Formula & Space group & Method & Remark & Enthalpy of mixing ΔH_mix from the I4mm end members InGeGaTe₃ and InSnGaTe₃ [meV atom⁻¹] \\
\hline
orthorhombic In₂SnGeGa₂Te₆ & No. 38 & LDA & doubtful: it includes the strain energy of another functional's geometry & 5.277 \\